First-principles data

Within r²SCAN+rVV10, the ligand transfer F* + PCl3 → Cl* + PFCl2, which hands Cl to a top Si atom (originally bonded to 3 O and 1 F) on α-cristobalite SiO2(101) with 4.9 F per nm² (1.63 nm² cell) is found to have a Cl-Si distance at the transition state (a bond that the reaction forms) of 2.41 Å, a P-F distance at the transition state (a bond that the reaction forms) of 2.04 Å, a P-Cl distance at the transition state (a bond that the reaction breaks) of 2.59 Å, a F-Si distance at the transition state (a bond that the reaction breaks) of 1.72 Å and a lower bound on the transition state's imaginary frequency of 109 cm-1.